Calculated properties

Calculations on an O atom (bonded to 2 In and 1 Ga; 2.76 Å from the defect) at an O vacancy (charge 0; the missing O was bonded to 1 In, 1 Ga and 1 Zn; nearest metals Zn at 1.7 Å, In at 1.7 Å, Ga at 2.8 Å, In at 3.1 Å and Ga at 3.3 Å) in low-density amorphous InGaZnO₄ (5.24 g/cm³) with r2SCAN meta-GGA (remark: not checked against measurements; a learned potential made the glass; with the core hole its sign may differ) yield a ΔEB(O 1s, initial state) with respect to the pristine-film O average of -0.32 eV and a ΔEB(O 1s, initial state) with respect to the same site in the defect-free cell of -0.11 eV.